With r²SCAN, we obtain for trigonal Co2Ir7C (space group #164) a density of 19.46 g/cm³, an energy above competing phases of 119 meV/atom, a cohesive energy of 6.57 eV/atom and a states at Fermi level of 0.85 per eV per atom. Calculations on In2Mo6Se7 (space group R3) with r²SCAN yield a density of 7.06 g/cm³ and a cohesive energy of 4.26 eV/atom. Calculations on monoclinic Y8C3I9 (space group #12) with r2SCAN+rVV10 yield a density of 5.46 g/cm³, an energy above competing phases of 1 meV/atom, a cohesive energy of 4.83 eV/atom and a states at Fermi level of 0.27 per eV per atom. With HSE, we obtain for orthorhombic NbPSe (space group #71) a density of 6.53 g/cm³. With r²SCAN, we obtain for trigonal MgAuScS3 (space group #156) a density of 4.36 g/cm³, an energy above competing phases of 41 meV/atom and a cohesive energy of 4.47 eV/atom. Calculations on tetragonal BaMg2Ge2 (space group #139) with r2SCAN+rVV10 yield a density of 4.50 g/cm³, an energy above competing phases of -14 meV/atom, a cohesive energy of 3.37 eV/atom and a states at Fermi level of 0.18 per eV per atom. With r2SCAN+rVV10, we obtain for tetragonal CdGaSbS4 (space group #82) a density of 4.38 g/cm³, an energy above competing phases of 201 meV/atom and a cohesive energy of 3.23 eV/atom. With r2SCAN+rVV10, we obtain for orthorhombic BaGe5 (space group #74) a density of 5.94 g/cm³, an energy above competing phases of 104 meV/atom, a cohesive energy of 3.97 eV/atom and a states at Fermi level of 0.23 per eV per atom. Calculations on monoclinic Cu2ZrCl6 (space group #5) with r2SCAN+rVV10 yield a density of 3.54 g/cm³, an energy above competing phases of 8 meV/atom and a cohesive energy of 3.93 eV/atom. Calculations on Pd2ZnSb (space group Fm-3m) with r²SCAN yield a density of 10.13 g/cm³, an energy above competing phases of 143 meV/atom, a cohesive energy of 3.42 eV/atom and a states at Fermi level of 0.32 per eV per atom. Calculations on Li2AuGe (space group F-43m) with r²SCAN yield a density of 7.99 g/cm³, an energy above competing phases of -34 meV/atom, a cohesive energy of 3.11 eV/atom and a states at Fermi level of 0.25 per eV per atom. With r²SCAN, we obtain for triclinic LiNbSi2O7·3H2O (space group #1) a density of 2.81 g/cm³ and a cohesive energy of 5.02 eV/atom.